Computed values

Q: What does PBEsol on HSE06 geometries give for an Al_Zr-Si_Hf pair in ZrHfO4 [#7] (polar orthorhombic phase, Hf and Zr in alternate (001) planes, charge 0, spin 1/2, about C1 symmetry, nucleus: Si with 6 O at 1.74 to 1.86 Å, part of the defect, 1.79 Å from the atom with the most spin) (remark: a lower, rearranged state exists)?
A: The net spin on the atom (in its Voronoi cell) is -0.009 electrons.